interstitial H near the interface of HfO2 on GaAs(110), 1.7 Å into the amorphous HfO2 from interface 2, the lower (110) face of GaAs against HfO2, bonded to 1 O at charge +1, bonded to 1 Ga + 1 Hf at charge -1 / TASK (remark: one site in one model; one charge is only metastable; the H stays a proton, with its electrons on the stack's own atoms; the same calculation in HSE06 missed its lab check) / (+1/0) charge transition level above the VBM of GaAs 1.65 eV
an As vacancy near the interface of pseudomorphic In0.5Ga0.5P on GaAs(001), 4.9 Å into the GaAs from interface 1, at a site bonded to 4 Ga / r²SCAN (remark: one site in one model; the defect moves or rebonds away from this site; not converged with the cell's size; the same calculation in HSE06 missed its lab check) / (-1/-3) charge transition level above the VBM of GaAs 0.63 eV
As vacancy near the Al2O3/Ga-terminated GaAs(001) interface, 1.7 Å into the GaAs from interface 1, the upper cation-terminated (001) face of GaAs against Al2O3, site bonded to 4 Ga / HSE (remark: one site in one model; one charge is only metastable; the defect moves or rebonds away from this site; includes a wider rearrangement of the stack; a lower state of another sort isn't counted; not converged with the cell's size; this method missed its lab check) / (+2/+1) charge transition level above the VBM of GaAs -0.11 eV / CTL (+2/+1) depth below the GaAs CBM 1.36 eV / +2/+1 CTL referenced to the VBM of amorphous Al2O3 2.64 eV / (+2/+1) charge transition level below the CBM of amorphous Al2O3 2.80 eV
single arsenic vacancy near the interface of fully strained Al0.25Ga0.75As on (001)-oriented GaAs, in GaAs, 6.4 Å from interface 1, bonded to 4 Ga atoms / HISS (remark: one site in one model; a metastable level in HSE06; the same calculation in HSE06 missed its lab check) / (+3/+2) charge transition level above the VBM of GaAs 0.27 eV / (+2/+1) charge transition level above the VBM of GaAs 0.07 eV / (+1/0) charge transition level above the VBM of GaAs 1.01 eV / (0/-1) charge transition level above the VBM of GaAs 0.92 eV